Within r2SCAN on r2SCAN+rVV10 geometries, a Br atom (bonded to Si) of intact adsorbed SiBr4 on clean Rh(111) (coverage 1.01 per nm²) (remark: at best metastable, as a reacted form is lower) is found to have a Bader charge on Br in the ground state of -0.64 e.